Computed values

GGA-PBEsol gives a neutral gold-on-zinc antisite defect in Zn3AuNiRhZr3 (space group P3) (27-atom host supercell, chemical potentials taken from the elemental phases) an E_f of -0.1 eV.

GGA-PBEsol predicts that NiTaHf2 (space group P4/mmm) has an average volume per atom of 17 Å^3/atom.

HISS predicts that the (11-20) surface of TiNiLa2O6 (space group R-3) (thickness t = 11.1 Å) (remark: not the ground state) has a VBM depth below vacuum of 7.0 eV.

LDA predicts that a two-dimensional (2D) nanosheet of Sc2S2BrI (space group Pmm2) (2-layer slab) (remark: doubtful) has an average electron effective mass of 0.85 m_e.

SOGGA gives a neutral missing tellurium atom (next to 2 Cd and 2 Zn) in ZnCd5Se4Te2 (space group Cm) (36-atom host supercell, chemical potentials taken from the elemental phases) (remark: doubtful: it includes the strain energy of another functional's geometry) an E_f of 2.7 eV.

HSEsol+SOC gives the (10-10) surface of Zr2PdAl3 (space group P63/mmc) (4.6 Å film) (remark: doubtful: it includes the strain energy of another functional's geometry) a specific surface energy of 2.0 J/m^2.

r²SCAN+rVV10 predicts that Co2Te2ClBr (space group Pmm2) has a lattice parameter a of 3.563 Å, a lattice parameter b of 5.127 Å and a c-axis lattice parameter of 7.285 Å.

PBEsol+U gives the (010) surface of ZnCaAs (space group C2/m) (thickness t = 10.5 Å) a VBM depth below vacuum of 3.5 eV.

GGA-PBEsol predicts that a neutral Se vacancy in MgZn3Se4 (space group P-43m) (32-atom cell, from the pure elements) has an E_f of 3.5 eV.

vdW-DF-cx predicts that CoTi6S2 (space group P-62m) (remark: doubtful: it includes the strain energy of another functional's geometry) has a formation energy per atom of -0.9 eV/atom.

HSE predicts that Pb2CaTe3 (space group Immm) has a formation energy per atom of -0.9 eV/atom.

vdW-DF-cx gives GaAgV (space group P4/nmm) an average DOS within approximately ±0.4 eV of the Fermi level of 0.494 states/eV per atom.